First-principles data

crystal & symmetry & functional & result \\
\hline
Cs2CuI2Br4 & I4/mmm & r²SCAN+rVV10 & m$_e$* (∥ ab) 1.1 m_0; electron effective mass m$_e$* along the c direction 0.80 m_0 \\
Na2TaPN4 & I-4 & r²SCAN & m$_e$* (∥ ab) 1.1 m_0; electron effective mass m$_e$* along the c direction 1.1 m_0 \\
monoclinic NbVO$_4$ & No. 14 & r²SCAN+U & electron effective mass at 38° from the normal to the bc plane 6.6 m_0; electron effective mass m$_e$* along the b direction 7.6 m_0; electron m* at 38° relative to the c axis 16 m_0 \\
orthorhombic AgGaPoSe & No. 24 & r²SCAN+rVV10 & effective mass of electrons along the crystallographic a axis 0.040 m_0; electron effective mass m$_e$* along the c direction 0.045 m_0; electron effective mass m$_e$* along the b direction 0.066 m_0 \\